DFT results

Within PW91, a 2D sheet of SnSe (+1.5% biaxial strain in its plane) is found to have an electron affinity of 3.74 eV.